Simulation summary

At the r²SCAN+U+rVV10 level, MnCl (R-3m) shows a calculated band gap of 1.89 eV.

According to DFT-HSE06, K2AgAuCl6 (P21/c) has a calculated band gap of 0.90 eV.

According to DFT-HSE06, tetragonal LiTmF₄ (P4/nbm) (remark: 4f levels left out) has a calculated band gap of 10.01 eV.

At the DFT-HSE06 level, orthorhombic La₂Se₂S (Pnma) shows a calculated band gap of 1.40 eV.

At the r²SCAN+rVV10 level, hexagonal Y₂Ac₃Te₃ (P6₃/mcm) shows a calculated band gap of 0.00 eV.

At the DFT-r2SCAN level, tetragonal Li₃Mn₂NiAs₃ (P4/nmm) shows a calculated band gap of 0.00 eV.

According to DFT-r2SCAN, Ca2MnCrO6 (P21/c) has a calculated band gap of 0.26 eV.

At the DFT-HSE06 level, tetragonal PbPtBr₆ (P4₂/m) shows a calculated band gap of 2.33 eV.

At the r²SCAN+rVV10 level, trigonal Ra₄Ba₂Au₃As₃ (P3̄m1) shows a calculated band gap of 0.88 eV.

At the DFT-HSE06 level, tetragonal K₂MoO₄ (I4₁/a) shows a calculated band gap of 6.08 eV.

At the DD-r²SCANH with spin-orbit coupling level, CuB9N9I (P-6) shows a calculated band gap of 3.77 eV.

According to DFT-HSE06, orthorhombic LiCaF₃ (Cmcm) has a calculated band gap of 9.70 eV.

At the r²SCANh level, KLi2NbO4 (P3121) shows a calculated band gap of 6.00 eV.

According to r²SCAN+rVV10, monoclinic RbCuHfTe₃ (P2₁/m) has a calculated band gap of 0.23 eV.

At the r²SCAN+rVV10 level, monoclinic Rb(HF)F·H₂O (P2₁) shows a calculated band gap of 6.27 eV.

At the DFT-HSE06 level, tetragonal LiAg₂F₄ (I4̄) shows a calculated band gap of 1.97 eV.

At the HSEsol level, orthorhombic Cs₂SnI₂Cl₂ (Pbam) shows a calculated band gap of 3.12 eV. As measured, Cs2SnI2Cl2 (I4/mmm) has a band gap of 2.62 eV.

According to DFT-HSE06, YTi3Se (P4/nmm) has a calculated band gap of 0.00 eV.

According to DD-r²SCANH with spin-orbit coupling, CsAgCl2 (P4/nmm) has a calculated band gap of 5.44 eV. In experiments on CsAgCl2 (Cmcm), the optical gap is 4.38 eV (powder, indirect, microcrystals grown with NaCl additive (Na/Ag = 0.5), Tauc plot).

According to DFT-HSE06, tetragonal NaLi₂Mg₃N₃ (I4̄m2) has a calculated band gap of 2.92 eV.

At the DFT-r2SCAN level, cubic In₅S₈ (F4̄3m) shows a calculated band gap of 0.00 eV.

At the DD-r²SCANH level, monoclinic Ca₂Al₂(B₂O₅)(BO₃)₂ (C2/c) shows a calculated band gap of 9.04 eV.

At the DD-r²SCANH with spin-orbit coupling level, RbOCN (Pbcm) shows a calculated band gap of 8.67 eV.

At the DFT-HSE06 level, triclinic PdS₂Br₆ (P1̄) shows a calculated band gap of 2.29 eV.